At the HSE06 ΔSCF on r²SCAN geometries level, a Ga atom (neighbours O at 1.89, 1.93, 2.02 and 2.05 Å; H at 1.56 Å; nearest metal Ga at 3.01 Å; 1.56 Å from the defect) at interstitial H (charge -1; as H on metal; nearest metals Ga at 1.6 Å, Zn at 2.7 Å, Ga at 3.1 Å, Ga at 3.2 Å and Zn at 3.3 Å) in amorphous multicomponent oxide with In, Ga and Zn cations in a mole ratio of 1:4:1 (remark: not checked against measurements; a learned potential made the glass; usually not the lowest form at this charge; without the cell's charged background, about 0.2 eV higher per unit of positive charge) shows a Ga 2p XPS binding energy shift vs. the mean over Ga atoms in the defect-free film of -0.79 eV. According to HSE06 ΔSCF on r²SCAN geometries, a Ga atom (neighbours O at 1.83, 1.86 and 1.96 Å; H at 1.56 Å; nearest metal Ga at 2.90 Å; 1.56 Å from the defect) at an O vacancy holding two H (charge +2; as one H on metal and a hydroxyl; the missing O was bonded to 2 Ga and 2 Zn; nearest metals Zn at 1.5 Å, Ga at 1.9 Å, Zn at 2.2 Å, Ga at 2.3 Å and Ga at 3.3 Å) in amorphous multicomponent oxide with In, Ga and Zn cations in a mole ratio of 1:3:2 (remark: not checked against measurements; a learned potential made the glass; without the cell's charged background, about 0.2 eV higher per unit of positive charge) has a Ga 2p XPS binding energy shift vs. the mean over Ga atoms in the defect-free film of 0.54 eV. According to LAK ΔSCF on r²SCAN geometries, a Ga atom (neighbours O at 1.80, 1.84, 1.85 and 1.94 Å; nearest metal Ga at 2.96 Å; 2.4 Å from the defect) at interstitial H (charge +1; as a hydroxyl; nearest metals Ga at 2.3 Å, Ga at 2.4 Å, Ga at 2.4 Å, Ga at 2.5 Å and Ga at 2.9 Å) in am-Ga₂O₃ (remark: not checked against measurements; a learned potential made the glass; without the cell's charged background, about 0.2 eV higher per unit of positive charge) has a Ga 2p XPS binding energy shift vs. the mean over Ga atoms in the defect-free film of 0.00 eV. At the LAK ΔSCF on r²SCAN geometries level, a Ga atom (neighbours O at 1.80, 1.80 and 1.81 Å; H at 1.67 Å; nearest metal Ga at 3.05 Å; 1.67 Å from the defect) at an O vacancy holding two H (charge 0; as two H on metals; the missing O was bonded to 2 Ga and 1 Zn; nearest metals Ga at 1.8 Å, Ga at 1.9 Å, Zn at 2.5 Å, Ga at 2.6 Å and Zn at 3.2 Å) in amorphous multicomponent oxide with In, Ga and Zn cations in a mole ratio of 1:3:6 (remark: not checked against measurements; a learned potential made the glass) shows a Ga 2p XPS binding energy shift vs. the mean over Ga atoms in the defect-free film of 0.08 eV. According to HSE06 ΔSCF on r²SCAN geometries, a Ga atom (with a share of the trapped electrons; neighbours O at 1.92, 1.95, 2.00 and 2.01 Å; nearest metal Ga at 2.53 Å; 1.65 Å from the defect) at an O vacancy (charge 0; the missing O was bonded to 3 Ga; nearest metals Ga at 1.5 Å, Ga at 1.6 Å, Ga at 2.3 Å, Ga at 3.4 Å and Ga at 3.4 Å) in gallium zinc oxide (amorphous, 5 Ga per 1 Zn) (remark: not checked against measurements; a learned potential made the glass) has a Ga 2p XPS binding energy shift vs. the mean over Ga atoms in the defect-free film of -0.61 eV. At the PBEsol ΔSCF on HSE06 geometries level, a Ga atom (bonded to 4 O at 1.85 to 1.93 Å; 2.4 Å from the defect's centre; 1.2 Å into the amorphous In3GaZn2O8 from the interface) at an O vacancy (charge 0; 0.6 Å into the amorphous In3GaZn2O8 from the interface) in a stack of amorphous In₃GaZn₂O₈ capped with amorphous Al₂O₃ (remark: atoms' shifts narrowly missed their lab check; one small model of the interface) shows a Ga 2p core-level shift relative to the same atom in the defect-free structure of 0.05 eV, an initial-state part of the defect-induced Ga 2p BE shift (same atom, with vs. without the defect) of 0.29 eV and a screening part of the defect-induced Ga 2p core-level shift (same atom, with vs. without the defect) of -0.24 eV. At the r²SCAN ΔSCF level, a Ga atom (with a share of the trapped electrons; neighbours O at 1.87, 1.87 and 2.04 Å; nearest metal Zn at 2.40 Å; 1.45 Å from the defect) at an O vacancy with one H 2.7 Å away (charge -1; as H on metal; the missing O was bonded to 1 Ga and 2 Zn; the metals nearest to the vacant site are Ga at 1.4 Å, Zn at 1.8 Å, Ga at 2.9 Å, Zn at 3.4 Å and Ga at 3.7 Å) in low-density non-crystalline InGaZnO₄ (mass density 5.53 g/cm³) (remark: not checked against measurements; a learned potential made the glass; metals trap two of the electrons, and in HSE06 such forms are almost never as stable as charge +1; without the cell's charged background, about 0.2 eV higher per unit of positive charge) shows a Ga 2p XPS binding energy shift vs. the mean over Ga atoms in the defect-free film of -0.80 eV. At the r²SCAN ΔSCF on HSE06 geometries level, a Ga atom (bonded to 3 N at 1.87 to 2.10 Å and 1 Si at 2.47 Å; 1.8 Å from the defect's centre; 1.1 Å into the Al0.25Ga0.75N from the interface at the N face (000-1) of Al0.25Ga0.75N) at an N vacancy (charge -1; 0.8 Å into the Al0.25Ga0.75N from the interface at the N face (000-1) of Al0.25Ga0.75N) in a stack of Si3N4 on the polar faces of Al0.25Ga0.75N (remark: atoms' shifts narrowly missed their lab check; one small model of the interface) shows a ΔBE(Ga 2p) vs. the interior average of defect-free Al₀.₂₅Ga₀.₇₅N of -0.86 eV. At the LAK ΔSCF on r²SCAN geometries level, a Ga atom (with a share of the trapped electrons; neighbours O at 1.86, 1.93 and 2.00 Å; nearest metal Zn at 2.60 Å; 1.72 Å from the defect) at an O vacancy (charge 0; the missing O was bonded to 1 Ga and 3 Zn; nearest metals Zn at 1.5 Å, Ga at 1.7 Å, Zn at 2.2 Å, Zn at 2.2 Å and Zn at 3.3 Å) in amorphous Ga-Zn oxide (Ga:Zn = 1:2) (remark: not checked against measurements; a learned potential made the glass) shows a Ga 2p XPS binding energy shift vs. the mean over Ga atoms in the defect-free film of -0.38 eV. According to r²SCAN ΔSCF, a vacancy–Mg defect pair (V_As–Mg_Ga) in zinc-blende gallium monoarsenide (charge -2, atom: Ga with 3 As at 2.51 to 2.63 Å and 1 Mg at 2.89 Å, 2.0 Å from the defect) (remark: such values missed their lab check, which had only other elements; one k-point can split like atoms by about 0.3 eV) has a Ga 2p core-electron binding energy shift (ΔCEBE) relative to the pristine lattice of -1.14 eV, an initial-state contribution to the Ga 2p core-level shift relative to the perfect crystal of -1.09 eV and a final-state contribution to the Ga 2p core-level shift relative to the perfect crystal of -0.05 eV. At the HSE06 ΔSCF on r²SCAN geometries level, a Ga atom (neighbours O at 1.89, 1.90, 1.92 and 1.92 Å; H at 1.74 Å; nearest metal In at 2.97 Å; 1.74 Å from the defect) at interstitial H (charge -1; as H on metal; nearest metals Ga at 1.7 Å, In at 1.9 Å, Ga at 2.9 Å, Ga at 3.0 Å and In at 3.5 Å) in indium gallium oxide (amorphous, 1 In per 1 Ga) (remark: not checked against measurements; a learned potential made the glass; usually not the lowest form at this charge; without the cell's charged background, about 0.2 eV higher per unit of positive charge) shows a Ga 2p XPS binding energy shift vs. the mean over Ga atoms in the defect-free film of -0.67 eV. At the HSE06 ΔSCF level, a Ga atom (bonded to 3 O at 1.81 to 1.91 Å and 1 Ga at 2.44 Å; 2.2 Å from the defect's centre; 6.6 Å into the amorphous InGa3Zn2O8 from the other interface) at an O vacancy with added 2 H (charge +2; 5.9 Å into the amorphous InGa3Zn2O8 from the interface) in a stack of amorphous InGa₃Zn₂O₈ capped with amorphous HfO₂ (remark: atoms' shifts narrowly missed their lab check; one small model of the interface; includes a wider rearrangement of the stack; atoms move off their sites; the passivant doesn't stay bonded at the defect) shows a Ga 2p binding energy shift relative to the average inside the defect-free amorphous InGa₃Zn₂O₈ of -0.27 eV. According to LAK ΔSCF on r²SCAN geometries, a Ga atom (neighbours O at 1.81, 1.82, 1.89 and 2.05 Å; nearest metal Zn at 2.81 Å; 2.94 Å from the defect) at an O vacancy (charge +2; the missing O was bonded to 2 Ga and 1 Zn; nearest metals Zn at 2.4 Å, Ga at 2.5 Å, Ga at 2.8 Å, Ga at 2.9 Å and Zn at 3.3 Å) in gallium zinc oxide (amorphous, 2 Ga per 1 Zn) (remark: not checked against measurements; a learned potential made the glass; without the cell's charged background, about 0.2 eV higher per unit of positive charge) has a Ga 2p XPS binding energy shift vs. the mean over Ga atoms in the defect-free film of 0.51 eV. At the HSE06 ΔSCF on r²SCAN geometries level, a Ga atom (with a share of the trapped electrons; neighbours O at 1.85, 1.90 and 1.93 Å; nearest metal Ga at 2.44 Å; 1.69 Å from the defect) at an O vacancy (charge 0; the missing O was bonded to 1 In and 2 Ga; nearest metals Ga at 1.7 Å, Ga at 1.8 Å, In at 2.6 Å, In at 3.2 Å and Zn at 3.5 Å) in amorphous multicomponent oxide with In, Ga and Zn cations in a mole ratio of 2:3:1 (remark: not checked against measurements; a learned potential made the glass) shows a Ga 2p XPS binding energy shift vs. the mean over Ga atoms in the defect-free film of -0.16 eV. At the PBEsol ΔSCF on HSE06 geometries level, a Ga atom (bonded to 3 N at 1.87 to 1.89 Å; 2.3 Å from the defect's centre; 1.1 Å into the GaN from the interface at the Ga face (0001) of GaN) at an O vacancy (charge +2; 0.7 Å into the amorphous SiO2 from the interface at the Ga face (0001) of GaN) in a stack of SiO₂ on the polar planes of GaN (remark: atoms' shifts narrowly missed their lab check; one small model of the interface) shows a ΔBE(Ga 2p) vs. the interior average of defect-free GaN of 1.68 eV, an initial-state Ga 2p CLS vs. the mean line of the defect-free GaN interior of 1.71 eV and a core-hole relaxation part of the Ga 2p chemical shift with respect to the mean line inside the defect-free GaN of -0.03 eV. According to HSE06 ΔSCF, a Ga atom (bonded to 4 N at 1.92 to 2.02 Å; 2.4 Å from the defect's centre; 3.5 Å into the GaN from the interface at the Ga face (0001) of GaN) at interstitial H (charge +1; 1.3 Å into the GaN from the interface at the Ga face (0001) of GaN) in a stack of Al₂O₃ layer on the (0001) surface of GaN (remark: atoms' shifts narrowly missed their lab check; one small model of the interface; the glass has partly ordered) has a Ga 2p core-level shift relative to the same atom in the defect-free structure of 0.38 eV.